compound	symmetry	system	functional	result
titanium orthosilicate	C2, No. 5	+1.5% biaxial strain in the (001) plane	GGA-PBEsol	mean atomic volume 20.8 A^3/atom
AlTiO₃	R3c	-	r²SCAN	near-Fermi-level density of states (DOS, window half-width ≈ 0.4 eV) 0.480 states/eV per atom; spin polarisation in the vicinity of the Fermi level 99.87 %; maximum local spin moment 0.902 Bohr magnetons